ωB97X-D3(BJ) predicts that gaseous CFBrI2⁺ (doublet, rearranged, cation of: bromofluorodiiodomethane) has a spin population (Hirshfeld) of the bromine atom of 0.00 and a Hirshfeld spin population on each I atom of 0.49.
HSE06 ΔSCF on r²SCAN geometries predicts that the (N<sub>O</sub> + Si<sub>Hf</sub>) complex in monoclinic HfO<sub>2</sub> in P2<sub>1</sub>/c (charge +3, on the O site with 3 Hf at 2.04 to 2.14 Å, atom: Hf with 6 O at 2.02 to 2.20 Å and 1 N at 2.55 Å, 2.2 Å from the defect) (remark: such values missed their lab check, which had only other elements; the frozen core may make Hf's shifts 10 to 20% too large) has a Hf 4f core-electron binding energy shift (ΔCEBE) relative to the pristine lattice of 0.81 eV.
ωB97M-V//PBE0-D3(BJ) in PySCF predicts that the gas-phase reaction Ir(acac)(CO)2 → Ir(CO)2 + acac (acac: acetylacetonate) (remark: not checked against measurements; spin-orbit coupling is treated only roughly) has a molar reaction enthalpy at 298 K of 410.3 kJ mol⁻¹.
rev-vdW-DF2 predicts that the N-transfer step from adsorbed CH<sub>3</sub>N to the Ru(10-11) surface, CH<sub>3</sub>N* → CH<sub>3</sub>* + N* (remark: not checked against measurements) has a ΔE of reaction with adsorbates at infinite separation of -0.22 eV.